Computed values

Within ωB97M-V/SMD//B3LYP-D4, the oxidation of the Si-Si bond in the silicon cluster model Si(OH)3-SiH2OH by H2O2 in aqueous solution (3 further explicit waters, etchant at 1 mol/L, multistep oxidation) (remark: this method missed its lab check; in ωB97M-V/SMD it lies below a neighboring minimum, so is no barrier from that side) is found to have a relative free energy of the second transition structure (H transfer) at 25 °C, with the sum of the isolated reactants set to zero of 60.6 kJ mol⁻¹.
O3 on the bare nickel (100) surface (coverage 1.04 per nm², intact) was studied in rev-vdW-DF2 (remark: at best metastable, as a reacted form is lower in r2SCAN+rVV10), where its d_min(O_ads-Ni_surf) equals 1.90 Å.
The argon interstitial (Ar_i) in cubic Pd (palladium) (Fm-3m) (another low site, Ar takes a site of Pd and pushes that atom out, Ar next to 13 Pd, host Pd displaced off the lattice sites, 0.06 Å from the nearest ideal Pd site) was studied in r²SCAN (remark: run without spin, though r2SCAN would give the crystal moments), where its shortest argon-palladium distance equals 2.88 Å.
An O atom (bonded to 1 Si at 1.63 Å and 1 Hf at 1.98 Å with an angle of 148°; 3.2 Å from the defect's centre; 0.9 Å into the amorphous HfO2 from the interface) at a Si dangling bond (backed by three Si) (charge -1; 0.3 Å into the Si from the interface) in a stack of HfO2 on Si(001) was studied in r²SCAN ΔSCF on HSE06 geometries (remark: atoms' shifts narrowly missed their lab check; one small model of the interface), where its O 1s CLS vs. mean BE inside defect-free a-HfO2 equals -0.44 eV.
Manganese at the yttrium position in cubic Y2O3 (Ia-3) (charge +1, spin 3/2, on the Y site with 6 O at a mean 2.28 Å, about S6 symmetry, nucleus: Mn with 6 O at 1.99 to 2.00 Å, part of the defect and with the most spin) was studied in HSE (remark: transition-metal guests' couplings missed their lab check; the orbital term is left out, and may be large), where its ⁵⁵Mn isotropic hyperfine coupling constant equals -123 MHz and its axial hyperfine constant b(⁵⁵Mn) (A∥ = A_iso + 2b) equals 6.92 MHz.
Within HSE, a magnesium–nitrogen defect pair (Mg_Al–N_O) in corundum (aluminium oxide) (charge +3, spin 1/2, about C1 symmetry, nucleus: O with 1 N at 1.34 Å and 2 Al at 1.90 to 2.10 Å, 1.34 Å from the atom with the most spin) is found to have a ¹⁷O isotropic hyperfine coupling constant of -16.7 MHz, an anisotropic ¹⁷O hyperfine coupling constant b (A∥ = a + 2b) of -30.4 MHz, a CQ(¹⁷O) of -12.5 MHz, an EFG asymmetry parameter η of 0.53, a spin density integrated over the atom's Voronoi cell of 0.160 electrons and a l = 0 projected spin population in the atom's PAW sphere of 0.003 electrons.
an SnS-type monolayer of SnGeSSe (Ge and Se above, Sn and S below) (uniform polarization reversal at fixed lattice) was studied in LDA (remark: not checked against measurements), where its transition barrier between opposite polarization states equals 12.86 meV per 4-atom cell.
the reaction Ru(C2H5)Cp(CO)2* → RuCp(CO)2* + C2H5* on Ru(10-15) precovered with 8.9 CO per nm² (1.69 nm² cell) was studied in r²SCAN+rVV10//rev-vdW-DF2 (remark: the same calculation in rev-vdW-DF2 missed its lab check on clean surfaces' barriers; the barrier may be far too high, as the path may not begin at the reactant's lowest pose; it binds differently on the clean surface), where its ΔETS relative to the clean surface (gas-phase reference for both) equals 0.91 eV.
Within LAK on r²SCAN geometries, an O atom (of a hydroxyl; neighbours In at 2.09 Å (which has 7 O), In at 2.19 Å (6 O), In at 2.36 Å (6 O); H at 1.006 Å; 1.01 Å from the defect) at interstitial H (charge +1; as a hydroxyl; nearest metals In at 2.3 Å, In at 2.5 Å, In at 2.8 Å, In at 2.8 Å and In at 2.8 Å) in In-Ga-O in the amorphous phase (In:Ga at. ratio 2:1) (remark: such values missed their lab check; a learned potential made the glass) is found to have a C_Q (e²qQ/h) of ¹⁷O of -4.70 MHz and an EFG asymmetry parameter η of 0.66.
Within CCSD(T)//ωB97X-D3(BJ), the dipolar dissociation (DD) channel e⁻ + SiF3(OAc) → F⁻ + [SiF2(OAc)]⁺ + e⁻ (gas phase) (remark: not checked against measurements) is found to have a thermochemical reaction threshold ΔE(0 K) of 10.15 eV.
A surface Hf atom (bonded to 5 O and N, and to F of the adsorbate; 1.2 Å below the adsorbate-free surface's top heavy atom; one of 2 alike) beside reacted MoF6 (split into F5Mo (on O) and F (on Hf)) on aminated monoclinic HfO2(001) slab with 3.8 NH2 and 3.8 OH per nm², both in bridge sites (coverage 0.95 per nm²) was studied in r²SCAN+rVV10 (remark: the surface is metastable, as it has a lower form; other products may be lower), where its smallest bond length d(Hf–O) equals 1.98 Å, its longest Hf–O bond equals 2.25 Å, its d(Hf–N) equals 2.21 Å and its distance from surface Hf to the bonded F atom of the adsorbate equals 2.15 Å.
Within HSE06-D3(BJ)//r²SCAN+rVV10 with a ωB97M-V cluster correction, the etch step (*N)2SiF2 + HCl(g) → (*N)SiClF2 + *NH (HCl breaking the Si-N back bond; once the site has reacted with 1 HF) on β-phase Si3N4 (10-10) surface functionalized with NH2 at 4.5 groups/nm² and NH at 4.5 groups/nm² (1.32 nm² cell) (remark: r2SCAN+rVV10 missed its lab check on barriers; a higher saddle may lie on the way; a proton is already shared or passed in the adsorbed state; the saddle covers only a later part of the step) is found to have a reaction barrier measured from the adsorbed initial state of 2.41 eV.
A magnesium–magnesium defect pair (Mg_B–Mg_B) in h-boron nitride (at the measured lattice, charge -1, spin 1/2, about C1 symmetry, nucleus: Mg with 4 N at 1.89 to 2.37 Å, part of the defect, 2.0 Å from the atom with the most spin) was studied in PBEsol on HSE06 geometries (remark: this charge is never the stable one; the isotropic part lacks core polarization), where its ²⁵Mg Fermi contact term a_iso equals 5.11 MHz and its anisotropic ²⁵Mg hyperfine coupling constant b (A∥ = a + 2b) equals -0.51 MHz.
The band of the symmetric Hf-Cl stretch of Cl bonded to Hf (one mode per cell) at the reacting site after the step O-H* + HfCl4 → O-HfCl3* + HCl on Si0.5Ge0.5(100), with OH on each dimer's Si and H on its Ge, on alternate sides of the row (1.2 nm² cell) was studied in r²SCAN+rVV10 (remark: one random arrangement of the alloy; the product may have lower forms), where its harmonic vibrational frequency equals 368 cm^-1 and its harmonic band position after H → D exchange equals 365 cm^-1.
Within r²SCAN-D4//ωB97X-D3(BJ), gaseous CuBr2 (name: copper dibromide) (remark: the double hybrid and the other functionals disagree) is found to have an EA_ad of 3.68 eV.
Within r²SCAN with HSE06 band edges, vanadium incorporated on the strontium sublattice in cubic strontium titanium oxide (in the growth that favours it most, with chemical potentials relative to the elements of -0.08 eV for V and -2.35 eV for Sr) (remark: not checked against measurements) is found to have a formation energy at the VBM for charge state +3 of -5.35 eV, a formation energy at the VBM for charge state +2 of -3.59 eV, a formation energy at the VBM for charge state +1 of -1.64 eV, a formation energy at the VBM for charge state 0 of 1.19 eV and a formation energy for EF in the middle of the band gap of -0.36 eV.